Within Boltzmann equation in r2SCAN, with P's mass set to 74.9, chalcopyrite cadmium tin diphosphide (temperature: 300, mass of: P, mass: 74.9) is found to have an average lattice thermal conductivity at room temperature (BTE, r2SCAN) with the atomic mass of one element changed of 12.48 W/mK, a largest eigenvalue of κ_lat (r2SCAN, phonon BTE, T = 300 K, one element's mass altered) of 12.79 W/mK, a κ_lat along the lowest-conductivity axis (T = 300 K, BTE, r²SCAN, mass of one atomic species changed) of 12.32 W/mK, a κ_lat anisotropy ratio (max/min) at room temperature from the r2SCAN phonon BTE with mass substitution on a single element of 1.04, an isotopically pure average lattice thermal conductivity at room temperature (r2SCAN, BTE, one element's mass changed) of 12.66 W/mK and a mean relative phonon linewidth at room temperature (BTE, r2SCAN, one element's mass changed) of 1.23 %.